{"formula": "cubic CoAl", "sg": "Pm-3m", "case": "isolated 0.41 nm thick (111) slab, 5 atomic layers, both faces Al-terminated, 300 K, current along [10-1]", "xc": "RPBE on rescaled PBEsol geometries", "remark": "not checked against measurements", "ballistic conductance per unit width G/W [G₀/nm]": 4.85, "Sharvin conductance per unit cross section GSh/A [×10¹⁵ S/m²]": 0.907, "ballistic conductance per unit area relative to bulk": 2.17, "conductivity ratio σ/σ_bulk assuming equal, constant relaxation times": 1.20}
{"formula": "orthorhombic TiSi2", "sg": "Fddd", "case": "isolated 0.64 nm thick (001) slab, with a the shortest axis and c the longest, 3 atomic layers, 300 K, current along [100]", "xc": "DFT-r2SCAN", "remark": "not checked against measurements", "ballistic conductance per unit width G/W [G₀/nm]": 5.07, "Sharvin conductance per unit cross section GSh/A [×10¹⁵ S/m²]": 0.615, "ballistic conductance per unit area relative to bulk": 0.919, "conductivity ratio σ/σ_bulk assuming equal, constant relaxation times": 0.495}
{"formula": "cubic Au", "sg": "Fm-3m", "case": "isolated 0.24 nm thick (111) slab, 1 atomic layer, 300 K, current along [10-1]", "xc": "PBEsol + non-self-consistent spin-orbit coupling on rescaled r2SCAN geometries", "remark": "not checked against measurements", "conductance per unit width in the ballistic limit (Fermi energy shifted by -0.2 eV) [G₀/nm]": 3.02, "conductance per unit width in the ballistic limit (Fermi energy shifted by -0.1 eV) [G₀/nm]": 3.15, "conductance per unit width in the ballistic limit (Fermi energy shifted by +0.1 eV) [G₀/nm]": 3.23, "conductance per unit width in the ballistic limit (Fermi energy shifted by +0.2 eV) [G₀/nm]": 3.27}
{"formula": "cubic RuAl", "sg": "Pm-3m", "case": "isolated 0.75 nm thick (100) slab, 5 atomic layers, both faces Al-terminated, 300 K, current along [011]", "xc": "DFT-r2SCAN", "remark": "not checked against measurements", "conductance per unit width in the ballistic limit (Fermi energy shifted by -0.2 eV) [G₀/nm]": 5.61, "conductance per unit width in the ballistic limit (Fermi energy shifted by -0.1 eV) [G₀/nm]": 4.89, "conductance per unit width in the ballistic limit (Fermi energy shifted by +0.1 eV) [G₀/nm]": 4.33, "conductance per unit width in the ballistic limit (Fermi energy shifted by +0.2 eV) [G₀/nm]": 4.13}
{"formula": "hexagonal MoP", "sg": "P-6m2", "case": "isolated 1.12 nm thick (10-10) slab, 8 atomic layers, unlike faces with the top one P-terminated, with 9.7 F atoms/nm² adsorbed in an ordered layer on the top face, 300 K, current along [1-210]", "xc": "DFT-r2SCAN", "remark": "not checked against measurements", "ballistic conductance per unit width G/W [G₀/nm]": 7.75, "Sharvin conductance per unit cross section GSh/A [×10¹⁵ S/m²]": 0.536, "ballistic conductance per unit area relative to bulk": 0.893, "conductivity ratio σ/σ_bulk assuming equal, constant relaxation times": 0.618, "fraction of the adsorbate-free film's ballistic conductance along the same lattice direction": 0.968}
{"formula": "cubic Al3Sc", "sg": "Pm-3m", "case": "isolated 1.02 nm thick (100) slab, 5 atomic layers, both faces Al-terminated, with 6 F atoms/nm² adsorbed in an ordered layer on the top face, 300 K, current along [010]", "xc": "DFT-r2SCAN", "remark": "not checked against measurements", "conductance per unit width in the ballistic limit (Fermi energy shifted by -0.2 eV) [G₀/nm]": 6.21, "conductance per unit width in the ballistic limit (Fermi energy shifted by -0.1 eV) [G₀/nm]": 5.75, "conductance per unit width in the ballistic limit (Fermi energy shifted by +0.1 eV) [G₀/nm]": 4.92, "conductance per unit width in the ballistic limit (Fermi energy shifted by +0.2 eV) [G₀/nm]": 5.66}
{"formula": "tetragonal NbAs", "sg": "I41md", "case": "isolated 0.45 nm thick (112) slab, 4 atomic layers, unlike faces with the top one Nb-terminated, 300 K, current along [1-10]", "xc": "RPBE on rescaled r2SCAN geometries", "remark": "not checked against measurements; gapped, so only thermal carriers conduct and the value is very unsure", "ballistic conductance per unit width G/W [G₀/nm]": 0.127, "Sharvin conductance per unit cross section GSh/A [×10¹⁵ S/m²]": 0.0216, "ballistic conductance per unit area relative to bulk": 0.359, "conductivity ratio σ/σ_bulk assuming equal, constant relaxation times": 0.134}
{"formula": "Rh", "sg": "Fm-3m", "case": "free-standing 1.71 nm thick (100) film, 9 atomic layers, 300 K, current along [001]", "xc": "DFT-r2SCAN", "remark": "not checked against measurements", "conductance per unit width in the ballistic limit (Fermi energy shifted by -0.2 eV) [G₀/nm]": 41.9, "conductance per unit width in the ballistic limit (Fermi energy shifted by -0.1 eV) [G₀/nm]": 39.8, "conductance per unit width in the ballistic limit (Fermi energy shifted by +0.1 eV) [G₀/nm]": 42.7, "conductance per unit width in the ballistic limit (Fermi energy shifted by +0.2 eV) [G₀/nm]": 42.4}
{"formula": "cubic Ir", "sg": "Fm-3m", "case": "isolated 1.78 nm thick (111) slab, 8 atomic layers, with 7.8 F atoms/nm² adsorbed in an ordered layer on the top face, 300 K, current along [10-1]", "xc": "RPBE on rescaled r2SCAN geometries", "remark": "not checked against measurements", "ballistic conductance per unit width G/W [G₀/nm]": 32.2, "Sharvin conductance per unit cross section GSh/A [×10¹⁵ S/m²]": 1.39, "ballistic conductance per unit area relative to bulk": 0.697, "conductivity ratio σ/σ_bulk assuming equal, constant relaxation times": 0.517, "fraction of the adsorbate-free film's ballistic conductance along the same lattice direction": 0.821}
{"formula": "orthorhombic TiSi", "sg": "Pnma", "case": "isolated 0.75 nm thick (001) slab, 12 atomic layers, both faces Si/Ti-terminated and cut 1.13 Å above the next Si/Ti layer, 300 K, current along [100]", "xc": "RPBE on rescaled r2SCAN geometries", "remark": "not checked against measurements; very sensitive to the Fermi level", "ballistic conductance per unit width G/W [G₀/nm]": 2.44, "Sharvin conductance per unit cross section GSh/A [×10¹⁵ S/m²]": 0.250, "ballistic conductance per unit area relative to bulk": 1.03, "conductivity ratio σ/σ_bulk assuming equal, constant relaxation times": 0.501}
{"formula": "orthorhombic Ni2Si", "sg": "Pnma", "case": "isolated 0.7 nm thick (001) slab, 12 atomic layers, both faces Ni-terminated and cut 0.64 Å above the next Si layer, 300 K, current along [010]", "xc": "PBEsol on rescaled r2SCAN geometries", "remark": "not checked against measurements", "ballistic conductance per unit width G/W [G₀/nm]": 5.63, "Sharvin conductance per unit cross section GSh/A [×10¹⁵ S/m²]": 0.623, "ballistic conductance per unit area relative to bulk": 0.943, "conductivity ratio σ/σ_bulk assuming equal, constant relaxation times": 0.896}
{"formula": "tetragonal CuAl2", "sg": "I4/mcm", "case": "isolated 0.99 nm thick (110) slab, 9 atomic layers, both faces Al-terminated and cut 1.35 Å above the next Al layer, 300 K, current along [001]", "xc": "DFT-r2SCAN", "remark": "not checked against measurements", "conductance per unit width in the ballistic limit (Fermi energy shifted by -0.2 eV) [G₀/nm]": 12.4, "conductance per unit width in the ballistic limit (Fermi energy shifted by -0.1 eV) [G₀/nm]": 11.6, "conductance per unit width in the ballistic limit (Fermi energy shifted by +0.1 eV) [G₀/nm]": 11.7, "conductance per unit width in the ballistic limit (Fermi energy shifted by +0.2 eV) [G₀/nm]": 10.7}